First-principles data

clean monoclinic HfO2(001) surface, surface Hf atom (bonded to 6 O; 0.8 Å below the adsorbate-free surface's top heavy atom) beside intact adsorbed SiH4, at a coverage of 0.95/nm²
functional: PBEsol ΔSCF on r2SCAN+rVV10 geometries
remark: its lab check passed, but had no case like this; the surface is metastable, as it has a lower form; its calibration, in a metal, may not carry over; at best metastable, as a reacted form is lower; a bond of the surface opens; less sure for a transition metal in a compound
Hf 4f7/2 BE (vs. E_vac of the adsorbate-free surface, one-point calibration to experiment): 21.89 eV